Computed values

MnPd3O6 (Cmmm) | mBEEF | net magnetic moment: 0.5 μB/atom
Ga$_{2}$NiRh$_{3}$ (P-3m1), +2.25% shear strain between [0001] and [11-20] | rVV10 | net magnetic moment: 0.2 μB/atom
Cd$_{3}$FeSe$_{4}$ (P-42m) | AM05 | net magnetic moment: 0.0 μB/atom
HgNi$_{2}$FeN (P4/mmm) | DFT (r2SCAN) | net magnetic moment: 0.6 μB/atom
NbMoY2Si2 (P-4m2, #115) | optB88-vdW | net magnetic moment: 0.0 μB/atom
TiAg3 (I4/mmm) | DFT (PBEsol) | net magnetic moment: 0.1 μB/atom
Mn2PtSn (F-43m) | optPBE-vdW (remark: not the ground state) | net magnetic moment: 1.7 μB/atom
Dy2CN2O2 (P-3m1) | DFT (PBEsol) | net magnetic moment: 1.4 μB/atom
TiGa$_{2}$In$_{2}$N$_{5}$ (R3m) | hybrid DFT (HSE06) | net magnetic moment: 0.1 μB/atom
NiGaF6 (R-3) | DFT (PBEsol) | net magnetic moment: 0.1 μB/atom
Mn$_{2}$CaAs$_{2}$ (P2$_{1}$/m) | hybrid DFT (HSE06) (remark: doubtful: it relaxed to a cell whose proportions differ from the given one's by over 8%) | net magnetic moment: 2.0 μB/atom
Eu2Bi3 (Immm) | DFT (r2SCAN) | net magnetic moment: 2.7 μB/atom